Q: What does GGA-PBEsol give for monoclinic TaTi3C (space group C2/m, no. 12)?
A: The D(E) averaged from about 0.4 eV below to about 0.4 eV above E_F is 0.973 states/eV per atom.